DFT results

| Compound | Space group | Case | Method | Remark | Result | experiment |
|---|---|---|---|---|---|---|
| In<sub>3</sub>Sb<sub>2</sub> | P-3m1, No. 164 | - | PBEsol | - | volume per atom 29.6 Å^3/atom | - |
| ZrNbN<sub>2</sub> | Pmma, No. 51 | - | r2SCAN | - | λ<sub>e</sub>-ph 0.552; electron MFP at 300 K 4.141 nm | - |
| Sn<sub>2</sub>C | I-4m2, No. 119 | - | r2SCAN | - | DOS within ~0.2 eV of E<sub>F</sub> 0.325 states/eV per atom | - |
| Zr<sub>2</sub>InS | R3m, No. 160 | - | PBEsol | - | elastic tensor component C<sub>13</sub> 92.10 GPa; elastic tensor component C<sub>33</sub> 171.8 GPa; elastic tensor component C<sub>44</sub> 80.77 GPa; direction-averaged Drude plasma frequency 3.566 eV; ab-plane unscreened plasma frequency 4.061 eV; bare c-axis plasma frequency ω<sub>p</sub>,c 2.272 eV | - |
| MgCd<sub>2</sub>STe<sub>2</sub> | I-4m2, No. 119 | - | HSE06@PBE | - | calculated lowest direct bandgap 1.923 eV | - |
| Ge2 Si2 Ta1 Zr1 | C2/m | - | PET-OMAD-S (machine-learned potential) | - | lowest zone-center optical phonon frequency (negative if imaginary) 123.9 cm^-1 | - |
| NiPtPd<sub>8</sub>Bi<sub>2</sub> | C2/m, No. 12 | at 6 GPa | PET-MAD-S 1.6 (machine-learned potential) | - | volume per atom 15.6 Å^3/atom | - |
| ordered Al<sub>0.5</sub>In<sub>0.5</sub>Ni | P6<sub>3</sub>/mmc, No. 194 | - | SevenNet-0 (machine-learned potential) | - | Hill shear modulus 36.05 GPa; polycrystalline Young's modulus (Hill) 97.89 GPa; elastic tensor component C<sub>11</sub> 175.7 GPa; elastic tensor component C<sub>12</sub> 100.9 GPa; elastic tensor component C<sub>13</sub> 89.20 GPa; elastic tensor component C<sub>33</sub> 135.3 GPa | - |
| Ag<sub>2</sub>H<sub>6</sub>As<sub>2</sub>IBr | Pm, No. 6 | - | PBEsol | doubtful | hole effective mass (harmonic mean over directions) 1.190 m_0 | - |
| TeOH2 | Pca21 | - | vdW-DF2 | - | formation energy from the elements -0.11 eV atom⁻¹ | - |
| Y<sub>6</sub>PdPtAg<sub>4</sub> | I4/mmm, No. 139 | - | WC | doubtful: it includes the strain energy of another functional's geometry | enthalpy of mixing ΔH<sub>mix</sub> from the P4/mmm end members Y<sub>3</sub>PdAg<sub>2</sub> and Y<sub>3</sub>PtAg<sub>2</sub> -2.522 meV per atom | - |
| dihafnium silicide | I4/mcm, No. 140 | +1.2% biaxial strain in the (001) plane | HSE06 | - | lowest zone-center optical phonon frequency (negative if imaginary) 102.8 cm^-1 | - |
| Rh<sub>2</sub>Cu<sub>3</sub> | I4/mmm, No. 139 | - | SOGGA | - | volume per atom 12.2 Å^3/atom | - |
| Cu2Sb-type manganese aluminum germanide | - | -2% biaxial strain in the (110) plane | PBEsol | - | net spin moment 0.56 Bohr magnetons per atom | unstrained MnAlGe (Cu2Sb type, P4/nmm): saturation moment per atom = 0.567 μB |
| Fr<sub>2</sub>RhF<sub>5</sub> | P4/mmm, No. 123 | - | HSE06 | - | calculated E<sub>gap</sub> 2.48 eV | - |
| Au<sub>5</sub>Cu<sub>4</sub> | I4/mmm, No. 139 | - | r2SCAN | - | lowest zone-center optical phonon frequency (negative if imaginary) 41.96 cm^-1 | - |
| GaAl4N5 | Imm2 | - | PBEsol | - | incompressibility 198 GPa | - |
| NbRu<sub>2</sub>Ge | Fm-3m, No. 225 | - | LDA | - | DOS within ~0.2 eV of E<sub>F</sub> 1.459 states/eV per atom; mean magnitude of the group velocity on the Fermi surface 1.898 10⁵ m/s | - |
| Sr<sub>2</sub>Ca<sub>2</sub>SbBiO | I4mm, No. 107 | -1% uniaxial strain along [001] | BLYP | - | calculated lowest direct bandgap 1.065 eV | - |
| Sr<sub>2</sub>NiCuAs<sub>2</sub> | P-6m2, No. 187 | - | PBEsol | doubtful | phonon-limited resistivity along the c axis at 300 K 619.8 μΩ·cm | - |
| D019 MoCo3 | P63/mmc | - | PBEsol | - | DOS within ~0.4 eV of E<sub>F</sub> 0.907 states/eV per atom; spin polarisation near the Fermi level -1.27 %; maximum spin magnetic moment on a single atom 0.315 Bohr magnetons | - |
| MgHgZnS<sub>3</sub> | Imm2, No. 44 | - | r2SCAN+D3(BJ)-ATM | - | hole effective mass (harmonic mean over directions) 0.472 m_0 | - |
| C54 titanium disilicide | - | -2.4% uniaxial strain along [100] | AM05 | - | DOS within ~0.2 eV of E<sub>F</sub> 0.363 states/eV per atom; strain energy 8.805 meV per atom; uniaxial stress (+ tensile, − compressive) -8.698 GPa | - |
| Cu<sub>2</sub>ZnSiSe<sub>2</sub>Te<sub>2</sub> | Fmm2, No. 42 | +2% uniaxial strain along [001] | HSE06 | - | calculated E<sub>gap</sub> 1.04 eV | - |
| TiTaIn<sub>2</sub> | P4/mmm, No. 123 | - | HISS | - | calculated E<sub>gap</sub> 0.00 eV | - |
| Sc<sub>4</sub>ZrN<sub>4</sub> | I4/m, No. 87 | - | OFR2 | doubtful: it includes the strain energy of another functional's geometry | formation energy from the elements -1.91 eV atom⁻¹ | - |
| GeSi<sub>5</sub>C<sub>5</sub>Sn | P3m1, No. 156 | - | HSE06 | - | formation energy from the elements 0.22 eV atom⁻¹ | - |
| RbLi2CuSe2 | I4mm | - | PBEsol+D3 | - | electron band mass 0.33 m_0 | - |
| LiCuGa<sub>2</sub>Se<sub>4</sub> | I-4, No. 82 | -0.75% uniaxial strain along [110] | PBEsol | - | strain energy 0.249 meV per atom; uniaxial stress (+ tensile, − compressive) -0.484 GPa | - |
| Ag2ZnSnS4 | I-4 | - | HSE06 | - | volume per atom 23.3 Å^3/atom | - |
| Ca<sub>2</sub>Rh<sub>3</sub>Zn | R-3m, No. 166 | - | r2SCAN | - | formation energy from the elements -0.50 eV atom⁻¹ | - |
| TaNiSi | F-43m | +1% biaxial strain in the (001) plane | LDA | - | DOS within ~0.2 eV of E<sub>F</sub> 0.738 states/eV per atom; mean magnitude of the group velocity on the Fermi surface 3.833 10⁵ m/s; strain energy 2.784 meV per atom; average in-plane stress (tensile positive) 3.113 GPa | - |